Simulation summary

DFT (PBEsol) run on intermetallic Zr4CrZn3 [P4/mmm, #123] finished: elastic constant C33 = 145.9 GPa, elastic constant C44 = 50.23 GPa, Poisson's ratio (Hill average) = 0.341, longitudinal speed of sound in a polycrystal = 4.982 km/s, transverse speed of sound in a polycrystal = 2.446 km/s, elastic Debye temperature = 315.0 K
DFT (PBEsol) run on intermetallic VNi3 [P6_3/mmc, #194] finished: elastic constant C33 = 438.9 GPa, elastic constant C44 = 75.64 GPa, Poisson's ratio (Hill average) = 0.308, longitudinal speed of sound in a polycrystal = 6.630 km/s, transverse speed of sound in a polycrystal = 3.494 km/s, elastic Debye temperature = 526.6 K